{"formula": "titanium tantalum sulfide Ti2TaS6", "sg": "#162", "xc": "r²SCAN+rVV10", "imaginary part of the dielectric constant due to interband transitions at 0.5 eV": 0.19, "imaginary part of the dielectric constant due to interband transitions at 0.75 eV": 0.61, "imaginary part of the dielectric constant due to interband transitions at 1 eV": 7.3, "imaginary part of the dielectric constant due to interband transitions at 1.25 eV": 8.4, "imaginary part of the dielectric constant due to interband transitions at 1.5 eV": 9.6, "imaginary part of the dielectric constant due to interband transitions at 2 eV": 12}
{"formula": "Y2Ni3GaSi4", "sg": "P-4m2", "xc": "r2SCAN meta-GGA", "imaginary part of the dielectric constant due to interband transitions at 3 eV": 14, "imaginary part of the dielectric constant due to interband transitions at 5 eV": 9.1}